crystal	case	method	remark	zinc-67 quadrupolar coupling C_Q [MHz]	asymmetry parameter η of the electric field gradient tensor
amorphous InGaZnO₄ (a-InGaZnO₄)	Zn atom (neighbours O at 2.00, 2.02, 2.03 and 2.44 Å; H at 1.59 Å; nearest metal Zn at 2.85 Å; 1.59 Å from the defect) at interstitial H (charge -1; as H on metal; nearest metals Zn at 1.6 Å, In at 2.1 Å, Zn at 2.8 Å, In at 3.0 Å and Ga at 3.3 Å)	HSE06 on r²SCAN geometries	such values missed their lab check; a learned potential made the glass; usually not the lowest form at this charge	-23.1	0.49